{"compound": "the reaction CCHCHO* → CCHCO* + H* on Ru(0001)", "method": "r²SCAN+rVV10//rev-vdW-DF2", "remark": "not checked against measurements", "reaction energy (each species adsorbed separately) [eV]": -0.25}
{"compound": "elementary step Al(CH3)F2* + * → AlF2* + CH3* on Mo(110)", "method": "rev-vdW-DF2", "remark": "this method puts whole depositions too far uphill", "reaction energy (each species adsorbed separately) [eV]": -0.31}